DFT results

PW91 gives Hf₂ZrTiO₈ in P4̄2m, No. 111 (+2.4% biaxial strain in the (001) plane, other dimensions held) an E(ε) − E(0) of 19.11 meV/atom and an average of the two in-plane principal stresses (tension taken as positive) of 10.95 GPa.